Compound	Space group	Functional	Remark	Highest zone-center phonon [cm⁻¹]
AlAgIrZr	F-43m	SevenNet-l3i5 (machine-learned potential)	without LO-TO splitting	224